DFT results

formula  symmetry  system  method  remark  result
amorphous indium-zinc oxide (2:1 In:Zn)  -  O atom (of a hydroxyl; neighbours Zn at 2.06 Å (which has 4 O), In at 2.23 Å (6 O), In at 2.31 Å (6 O); H at 0.980 Å; 0.98 Å from the defect) at interstitial H (charge +1; as a hydroxyl; nearest metals In at 2.6 Å, Zn at 2.6 Å, In at 2.7 Å, In at 3.1 Å and In at 3.2 Å)  LAK ΔSCF on r2SCAN geometries  a learned potential made the glass; includes a lasting rearrangement of the glass; without the cell's charged background, about 0.2 eV higher per unit of positive charge  O 1s XPS binding energy shift vs. the mean over O atoms in the defect-free film 1.58 eV
dissociative (e,2e) ionization of gas-phase In(CF3) to In⁺ and neutral CF3  -  -  PBE0-D3(BJ)//ωB97X-D3(BJ)  not checked against measurements  thermochemical threshold at 0 K 8.12 eV
an isolated pair of neutral Ni and Cu atoms  -  lowest electronic state found, head-on collision, by centre-of-mass energy  scalar-relativistic PBE0  not checked against measurements  closest-approach distance at 1 eV 1.695 Å; closest-approach distance at 3 eV 1.592 Å; closest-approach distance at 10 eV 1.409 Å; closest-approach distance at 30 eV 1.203 Å; closest-approach distance at 100 eV 0.963 Å; closest-approach distance at 300 eV 0.746 Å
asymmetric (-5 -3 4)/(-3 2 1) boundary between θ-CuAl2 grains misoriented by 31° with oxygen in interstitial boundary sites  -  site 1 of 88, sorted from most to least stable with an ML potential, 0.91 solute atoms nm⁻²  r2SCAN + Landauer transport  this method missed its lab check on pure metals' clean boundaries  excess specific resistance relative to the clean boundary 0.065 fΩ m²; AR 1.06 fΩ m²; mean electron reflection probability for incidence from the (-5 -3 4) grain 51.0 %; mean electron reflection probability for incidence from the (-3 2 1) grain 49.4 %; conductance per area from the Landauer formula 0.4716 ×10¹⁵ S/m²
reaction Sc(Me-amd)* → Sc(CH3NC(CH3)NCH2)* + H* on Al/Sc-terminated Al3Sc(111)  -  Me-amd: N,N'-dimethylacetamidinate  optB88-vdW//rev-vdW-DF2  the same calculation in rev-vdW-DF2 missed its lab check  intrinsic activation energy of the surface step, from the adsorbed reactant 1.01 eV
gaseous (CH2SiH2)3  -  name: 1,3,5-trisilacyclohexane  ωB97M-V//ωB97X-D3(BJ)  -  E(cation, optimized) − E(cation, neutral geometry) -0.84 eV
bare W(110) surface  -  reaction Mo(NtBu)2(NMe2)2 → Mo(NtBu)2(NMe2)* + NMe2* (Mo(NtBu)2(NMe2)2 = bis(tert-butylimido)bis(dimethylamido)molybdenum) at a full inhibitor layer of pyridine (bound by pyridine → C5H4N* + ½ H2; 4.7 per nm²), less one molecule per cell,, surface cell area 1.48 nm², p = 10 Pa  transition-state theory on optB88-vdW//r2SCAN+rVV10  not checked against measurements; from a constrained structure, not a true saddle; the product can fall back, so it assumes a further step that takes 1 s; with estimated vibrations  log10 of the net turnover frequency in s⁻¹ at 150 °C, neglecting competing reactions -28.5; log10 of the net turnover frequency in s⁻¹ at 250 °C, neglecting competing reactions -25.8; log10 of the net turnover frequency in s⁻¹ at 350 °C, neglecting competing reactions -24.8
amorphous In-Zn oxide (In:Zn = 1:2)  -  O atom (bonded to 2 In and 2 Zn; to 3 In and 2 Zn without the defect; 3.41 Å from the defect) at an O vacancy (charge +2; the missing O was bonded to 4 In; nearest metals In at 2.4 Å, In at 2.4 Å, In at 2.5 Å, In at 2.7 Å and Zn at 3.0 Å)  HSE06 on r2SCAN geometries  such values missed their lab check; a learned potential made the glass; the structure isn't a minimum in HSE06  ¹⁷O quadrupolar coupling constant C_Q -1.61 MHz
Si(nPr)Cl3 adsorbed on bare β-Mo2N(001)  -  undissociated, 0.69 molecules/nm²  rev-vdW-DF2  the surface is metastable, as it has a lower form; at best metastable, as a reacted form is lower in r2SCAN+rVV10; a bond of the surface opens  shortest bond from adsorbate Si to surface N 1.75 Å
one W atom on free-standing graphene with a single C vacancy  -  -  RPBE on r2SCAN+rVV10 geometries  the same calculation in r2SCAN+rVV10 missed its lab check  binding energy at the global-minimum site with respect to the free atom, positive if bound 7.81 eV; transition-state energy for penetration relative to the free atom -3.68 eV; energy at the global minimum site vs. adatom on the pristine sheet -7.76 eV; transition-state energy for passing through the sheet, relative to an adatom on the pristine sheet -3.62 eV
wet-chemical oxidation of the Ge-Si bond in native-oxide-capped SiGe (Ge(OSiH3)3-SiH3 cluster) by aqueous H2O2  -  stepwise oxidative pathway, 1 M etchant, 3 added explicit waters  ωB97M-V/SMD//B3LYP-D4  this method missed its lab check; ωB97M-V's barriers for Ge and SiGe are far above those from measured etch rates  gas-phase electronic contribution to the activation free energy at 25 °C 3.4 kJ/mol; continuum solvation correction ΔΔG_solv to the free-energy barrier at 25 °C 14.5 kJ/mol; contribution of the zero-point energy change to the free energy of activation at 25 °C 5.4 kJ/mol; thermal enthalpy term ΔH‡_therm of the Gibbs energy of activation at 25 °C -3.3 kJ/mol; ΔG‡ − ΔH‡ at 25 °C (entropic term, −TΔS‡) 58.7 kJ/mol
C2H5(ads) → C2H4(ads) + H(ads) on the Mo(110) surface  -  -  harmonic transition-state theory on RPBE//rev-vdW-DF2  -  log10 of the forward rate coefficient in s⁻¹ at 200 °C 10.3; log10 of the forward rate coefficient in s⁻¹ at 300 °C 10.8; log10 of the forward rate coefficient in s⁻¹ at 400 °C 11.1; log10 of the reverse rate coefficient in s⁻¹ per surface site at 300 °C, for unit coverages of the reacting species 6.2
In-Ga-Zn oxide (amorphous, 5:1:3 metal atomic ratio)  -  Zn atom (neighbours O at 1.90, 1.93 and 2.00 Å; nearest metal Zn at 2.94 Å; 2.0 Å from the defect) at an O vacancy (charge +1; the missing O was bonded to 1 Ga and 2 Zn; nearest metals Ga at 1.8 Å, Zn at 2.0 Å, Zn at 2.2 Å, In at 2.9 Å and Ga at 3.4 Å)  r²SCAN  a learned potential made the glass; this form is never the stable one in HSE06  s contribution to the local spin moment in the PAW sphere 0.024 electrons; p contribution to the atom's net spin in its projector augmented-wave (PAW) sphere 0.032 electrons; on-site d spin population (PAW sphere) 0.007 electrons
amorphous In-Ga-Zn oxide (In:Ga:Zn = 2:1:1)  -  Ga atom (bonded to 5 O; 3.26 Å from the defect) at interstitial H (charge -1; as a hydroxyl; nearest metals In at 2.5 Å, In at 2.7 Å, Zn at 2.8 Å, Zn at 2.8 Å and In at 2.9 Å)  HSE06 on r2SCAN geometries  such values missed their lab check; a learned potential made the glass; the structure isn't a minimum in HSE06; metals trap two of the electrons, and in HSE06 such forms are almost never as stable as charge +1; includes a lasting rearrangement of the glass  ⁷¹Ga C_Q 15.2 MHz
ruthenium aluminide  #221  solute Li atoms, chemical-potential range limited by precipitation of the pure elements or by vacancies forming spontaneously, without other compounds as competing phases  RPBE on r2SCAN geometries  the same calculation in r2SCAN missed its lab check; this route is in doubt  activation energy for Ru-vacancy-mediated diffusion at equilibrium under Ru-rich conditions, referenced to the most stable site 3.54 eV; equilibrium activation energy for diffusion by the Al vacancy mechanism, relative to its most stable site (Ru-rich limit) 5.62 eV; equilibrium activation energy for diffusion by the Ru vacancy mechanism, relative to its most stable site (Al-rich limit) 2.27 eV; activation energy for Al-vacancy-mediated diffusion at equilibrium under Al-rich conditions, referenced to the most stable site 9.42 eV
Ru(0001): cyclo[C(CH2CH3)CH2CH2CH2CH2CH2]* → cyclo[C(CH2CH3)CH2CH2CH2CH2CH]* + H*  -  -  optB88-vdW//rev-vdW-DF2  the same calculation in rev-vdW-DF2 missed its lab check  intrinsic activation energy of the surface step, from the adsorbed reactant 0.54 eV